Computed values

ωB97X-D3(BJ) predicts that the protonolysis reaction SnClI₃(g) + HI(g) → SnI₄(g) + HCl(g) has a r(Sn–I) for the bond formed in the first product of 2.62 Å, a Mayer bond order (MBO) of the newly formed Sn–I bond in the first product of 1.08, a Sn Hirshfeld charge (first product) of 0.29 e, a r(H–Cl) for the bond formed in the second product of 1.28 Å and a MBO(H–Cl) for the new bond in the second product of 0.99.